Computed values

[r2SCAN] CaMgSb (space group #139), (100) slab, 4.4-Å-thick slab: mean nearest-neighbor separation = 3.005 Å, slab thickness between the outermost nuclei = 2.438 Å, closest atom–atom distance = 2.949 Å
[MS-B86bl] Ca2IrInN (space group P4/mmm), Ge substituting for In, 1 in 6: D(E) averaged from about 0.4 eV below to about 0.4 eV above E_F = 0.465 states/eV per atom
[PBEsol] Sc2Pb3Ge (space group Pm): volume per atom = 23 Å^3/atom
[r²SCAN+D3(BJ)] Ba2O5W (space group #62), Ru-for-W substitution, 1 out of 4: net μ_spin per cell = 2 μ_B, maximum local spin moment = 1.048 μ_B
[LAK] As2W (space group #12): D(E) averaged from about 0.4 eV below to about 0.4 eV above E_F = 0.357 states/eV per atom
[r2SCAN] In5Ga3Sb8 (space group P1): lattice constant a = 4.525 Å, b lattice parameter = 7.847 Å, c-axis lattice parameter = 15.68 Å
[r2SCAN] Sc4PdNi2Zn (space group R-3m), (10-10) surface, 5.2 Å film: mean nearest-neighbor separation = 2.581 Å, slab thickness between the outermost nuclei = 4.158 Å, closest atom–atom distance = 2.490 Å
[DSH] Ca3MoO6 (space group R-3): calculated largest eigenvalue gap in the neighborhood of the Fermi level = 5.346 eV, calculated gap between the highest occupied and lowest unoccupied levels = 5.346 eV
[HISS] Ca2HfO6Pb (space group #14), (010) slab, 8.7-Å-thick slab (remark: doubtful: it includes the strain energy of another functional's geometry): surface energy per unit area = 1.3 J/m^2
[r2SCAN] AgGaMg2S4 (space group #121), (100) slab, 5.7-Å-thick slab: CBM depth below vacuum = 4.3 eV
[r²SCAN+D3(BJ)-ATM] Hf2N3Zr2 (space group #2), O-for-N substitution (next to 2 Hf and 4 Zr), 1 out of 12: substitution energy = -1.3 eV
[WC] CuMnO2 (space group #98) (remark: doubtful: it includes the strain energy of another functional's geometry): alloy formation enthalpy from the P42/mmc parent compounds CuO and MnO = -96.89 meV/atom
[r²SCAN+D3(BJ)] In5GaP2Sb4 (space group Pmm2), Cd substituting for In (site 4 of 5), 1 in 10 (remark: doubtful: it includes the strain energy of another functional's geometry): substitution energy = 0.6 eV
[HSE06] AlLi2Pt (space group #216), (110) slab, 10.6-Å-thick slab: D(E) averaged from about 0.2 eV below to about 0.2 eV above E_F = 0.290 states/eV per atom
[r2SCAN] Cl6FeFr2Na (space group #225) (remark: doubtful): directional harmonic mean hole mass ⟨1/m_h*⟩⁻¹ = 2.166 m0
[r2SCAN] ordered BeSe0.5Te0.5 (space group #122): ΔH_f = -0.7 eV/atom